{"formula": "NiGa2Se4", "sg": "I-42m", "case": "(101) surface, 4.9 Å film", "xc": "PBE", "mean distance to the closest neighbouring atom [Å]": 2.359, "z_max − z_min of the slab's atomic positions [Å]": 3.834, "minimum interatomic distance [Å]": 2.321}
{"formula": "RuO2", "sg": "Pa-3", "case": "(110) surface, 6.8 Å film", "xc": "PBEsol", "mean distance to the closest neighbouring atom [Å]": 1.886, "z_max − z_min of the slab's atomic positions [Å]": 6.558, "minimum interatomic distance [Å]": 1.849}